First-principles data

crystal, symmetry, system, method, volume per atom [Å³ per atom]
Co3Ni3Pt2, #160, -, PET-OMat-S (machine-learned potential), 12
Ag2HgSiSeTe3, #8, -, r2SCAN, 30
Sc3RhCo2, #139, -, r2SCAN, 16
La2YScO6, #187, -, HSE06, 20
Al6N2P3As, #156, +1% biaxial strain parallel to (0001), PET-OMat-S (machine-learned potential), 18
Mo5Ge, #65, -, SevenNet-l3i5 (machine-learned potential), 16
In2AsP, Cm, -, GFN1-xTB (tight binding), 27
BiRuO3, #221, -, PBEsol, 12